| crystal | symmetry | case | theory | remark | result |
|---|---|---|---|---|---|
| hexagonal BN | - | (B_N + C_N) complex | r2SCAN meta-GGA | B_N(+1) may not be converged | binding energy (positive if they attract) (B_N(+1) + C_N(0) → B_N–C_N(+1)) 1.95 eV |
| low quartz (SiO2) | - | (Ga_Si + Ga_Si) complex | PBE0 | the host may rearrange around Ga_Si–Ga_Si(+1) | binding energy (positive if they attract) (Ga_Si(0) + Ga_Si(+1) → Ga_Si–Ga_Si(+1)) 0.96 eV |
| β-Si3N4 | P6_3/m | (B_Si + V_N) complex | HSE06 hybrid DFT | B_Si–v_N(-4) can rearrange into a lower defect; the host may rearrange around B_Si–v_N(-4); B_Si–v_N(-4) may not be converged | binding energy (positive if they attract) (Fermi level at the conduction band's bottom) -1.71 eV |
| monoclinic HfO2 | P21/c | Y on Hf's site next to interstitial F | HSE06 hybrid DFT | Y_Hf–F_i(+1) can rearrange into a lower defect; Y_Hf–F_i(+1) is lower with its parts further apart; the host may rearrange around Y_Hf–F_i(+1); a lower state of Y_Hf–F_i(+1) may be missing; Y_Hf–F_i can rearrange into a lower defect; the host may rearrange around Y_Hf(+1); F_i(+1) can rearrange into a lower defect; F_i can rearrange into a lower defect | binding energy (positive if they attract) (Fermi level at the host's own trapped hole's level) 0.74 eV |
| InGaZnO4 | P2/m | Si on Ga's site next to interstitial F, an ordered alloy | HSE06 hybrid DFT | Si_Ga–F_i(+2) can rearrange into a lower defect; Si_Ga–F_i can rearrange into a lower defect; the host may rearrange around Si_Ga–F_i(+2); F_i(+1) can rearrange into a lower defect; F_i can rearrange into a lower defect | binding energy (positive if they attract) (Si_Ga(+1) + F_i(+1) → Si_Ga–F_i(+2)) -0.27 eV |
| alpha-Al2O3 | R-3c | C on Al's site next to Ti on Al's site | HSE06 hybrid DFT | - | binding energy (positive if they attract) (C_Al(+1) + Ti_Al(+1) → C_Al–Ti_Al(+2)) 0.56 eV |
| β-Ga2O3 | - | (Ca_Ga + Mg_Ga) complex | HSE06 hybrid DFT | the host may rearrange around Ca_Ga–Mg_Ga(+1) | binding energy (positive if they attract) (Ca_Ga(+1) + Mg_Ga(0) → Ca_Ga–Mg_Ga(+1)) 0.40 eV |
| zinc-blende InP | - | (O_P + V_In) complex | r2SCAN meta-GGA | O_P–v_In can rearrange into a lower defect; v_In can rearrange into a lower defect | binding energy (positive if they attract) (O_P(+1) + v_In(-1) → O_P–v_In(0)) 1.40 eV; binding energy (positive if they attract) (O_P(+1) + v_In(-2) → O_P–v_In(-1)) 1.64 eV; binding energy (positive if they attract) (O_P(+1) + v_In(-3) → O_P–v_In(-2)) 1.88 eV |
| B1 MgO | - | (F_O + Li_Mg) complex | r2SCAN meta-GGA | - | binding energy (positive if they attract) (F_O(+1) + Li_Mg(-1) → F_O–Li_Mg(0)) 0.78 eV |
| monoclinic ZrO2 | - | (Si_Zr + Ta_Zr) complex | PBE0 | - | binding energy (positive if they attract) (Si_Zr(+1) + Ta_Zr(+1) → Si_Zr–Ta_Zr(+2)) 0.12 eV; binding energy (positive if they attract) (Si_Zr(0) + Ta_Zr(+1) → Si_Zr–Ta_Zr(+1)) 0.33 eV; binding energy (positive if they attract) (Si_Zr(-1) + Ta_Zr(0) → Si_Zr–Ta_Zr(-1)) 0.23 eV |
| bixbyite In2O3 | Ia-3 | Si on In's site next to interstitial F | r2SCAN meta-GGA | Si_In–F_i(0) is lower with its parts further apart; Si_In–F_i can rearrange into a lower defect; F_i can rearrange into a lower defect | binding energy (positive if they attract) (Si_In(+1) + F_i(-1) → Si_In–F_i(0)) 0.28 eV |
| zinc-blende GaAs | F-43m | (Zn_Ga + V_Ga) complex | HSE06 hybrid DFT | Zn_Ga–v_Ga(0) can rearrange into a lower defect; the host may rearrange around Zn_Ga–v_Ga(0); Zn_Ga–v_Ga can rearrange into a lower defect; v_Ga can rearrange into a lower defect | binding energy (positive if they attract) (Fermi level at the valence band's top) 0.43 eV; binding energy (positive if they attract) (between neutral defects) 0.43 eV |